Calculated properties

formula & case & functional & remark & result \\
\hline
free-standing (011) slab of monoclinic (P21/c) Hf$_{0.5}$Zr$_{0.5}$O$_2$ with 8 cation layers & Hf and Zr ordered on alternate planes, 3 peroxide-forming O added to each side of the 38 Å² slab cell & one-shot HSE06 on r²SCAN+rVV10 orbitals and geometries & not checked against measurements & surface energy (mean of both faces, relative to the crystal and free O2 at 0 K) 2.5 J/m2; energy relative to the bulk monoclinic (P21/c) phase and free O2 at 0 K 722.1 meV per cation; energy change from the bare film (per O added as a peroxide, taking up O2, negative if favorable) 0.716 eV; change in ionisation energy from the bare film (from the bulk band edge, mean of both faces) 1.77 eV \\
free-standing HfO$_2$ slab (parent phase: tetragonal P42/nmc, orientation: (101), cation layers: 8) & indexed in a 3.6 × 3.6 × 5.2 Å basis, double-sided H$_2$O adsorption, 4 per side per 45 Å² cell & LDA on r²SCAN+rVV10 geometries & the same calculation in r2SCAN+rVV10 missed its lab check; it may have no barrier to the lower form; only metastable & surface energy (mean of both faces, relative to the crystal and free H2O at 0 K) -0.7 J/m2; energy change from the bare film (per H2O taken up, negative if favorable) -1.491 eV \\